Simulation summary

Q: What does MACE-MPA-0 (machine-learned potential) give for FeTiGe [P6₃/mmc, No. 194]?
A: The formation energy per atom is -0.43 eV/atom.

Q: What does r²SCAN+D3(BJ) give for AsAt₃ [R3̄, No. 148]?
A: The formation energy per atom is -0.38 eV/atom.

Q: What does PBEsol give for MgCu₃ [Pm3̄m, No. 221]?
A: The formation energy per atom is -0.05 eV/atom.

Task: estimate the r2SCAN result for zirconium germanate [P2₁/c, No. 14].
Answer: formation energy per atom -2.72 eV/atom

Q: What does HSE06 give for Ir3Co4Ru [Cm] (remark: doubtful: it includes the strain energy of another functional's geometry)?
A: The formation energy per atom is 0.10 eV/atom.

Q: What does LDA give for copper peroxide [R3̄m, No. 166]?
A: The formation energy per atom is -0.32 eV/atom.

Q: What does MACE-MPA-0 (machine-learned potential) give for ZrAuPO₅ [C2/c, No. 15]?
A: The formation energy per atom is -2.30 eV/atom.

Q: What does r2SCAN give for La2FeO4 [I4/mmm]?
A: The formation energy per atom is -3.01 eV/atom.